First-principles data

When cubic PtIrCu$_2$ in Fm-3m (at the lattice parameters of PtAgCu$_2$) is calculated with PBEsol+SOC (remark: doubtful), the net spin moment is 0.03 μB/atom.

We ran PET-MAD-S 1.6 (machine-learned potential) on monoclinic Zn$_2$SnGeN$_4$ in Pc and found that its polycrystalline shear modulus in the Voigt-Reuss-Hill approximation is 83.81 GPa, its Young's modulus (Voigt–Reuss–Hill average) is 214.3 GPa, its largest normal-mode wavenumber at the simulation cell's Brillouin-zone center is 720.1 cm⁻¹, its ΔE$_{mix}$ vs. Pna21 ZnGeN$_2$ and Pna21 ZnSnN$_2$ is 5.757 meV/atom, its Poisson's ratio from the Hill-averaged bulk and shear moduli is 0.279 and its longitudinal sound velocity v$_l$ (polycrystalline) is 6.562 km s⁻¹.

When CsNa2H2F in Immm is calculated with r2SCAN+D3(BJ), the total (electronic + ionic) dielectric constant is 8.0.

We ran AM05 on trigonal Pb$_3$SrNb$_2$O$_9$ in P-3m1 and found that its average electron effective mass is 0.51 m₀.